At the DFT-r2SCAN level, Zr3Ti3CuSe2 (P-62m) shows an E_f of -0.76 eV per atom.
At the DFT-HSE06 level, LaOsSi3 (I4mm, no. 107) (-2% biaxial strain in the (001) plane) shows a lowest Γ-point phonon frequency excluding acoustic modes (imaginary reported as negative) of 131.2 1/cm.
At the DFT-PBEsol level, AlGa3Se4 (C2, no. 5) shows a lowest Γ-point phonon frequency excluding acoustic modes (imaginary reported as negative) of -71.22 1/cm, an average electronic part of the relative permittivity of 11.10 and a static refractive index n(0) averaged over directions of 3.331.
According to HISS, gamma'-MoC (P6_3/mmc, no. 194) (on the lattice of MoN) has a mean density of states in a window of roughly ±0.2 eV centred on EF of 0.239 states/eV per atom.
According to DFT-HSE06, WTiSi2 (P4mm, no. 99) (on the lattice of WMoSi2) has a theoretical band gap Eg of 0.00 eV.
According to DFT-PBEsol, Ag2CuAl3 (Cmmm, no. 65) has a mean density of states in a window of roughly ±0.2 eV centred on EF of 0.377 states/eV per atom.
According to optB86b-vdW, MgY3N (Pm-3m, no. 221) (+3% biaxial strain in the (001) plane) has a theoretical band gap Eg of 0.00 eV.
At the DFT-PBEsol level, Sr4SbTe2Cl (I4/mmm, no. 139) (-2.4% biaxial strain in the (100) plane) shows a lowest Γ-point phonon frequency excluding acoustic modes (imaginary reported as negative) of 32.70 1/cm.